Computed values

- a-InGaZnO4, O atom (bonded to 1 In, 1 Ga and 1 Zn; 2.81 Å from the defect) at interstitial H (charge -1; as H on metal; nearest metals In at 1.9 Å, In at 2.0 Å, Ga at 3.2 Å, Ga at 3.3 Å and Ga at 3.4 Å): r2SCAN (remark: such values missed their lab check; a learned potential made the glass; usually not the lowest form at this charge; includes a lasting rearrangement of the glass) quadrupole coupling C_Q of ¹⁷O 4.84 MHz, field-gradient asymmetry η 0.19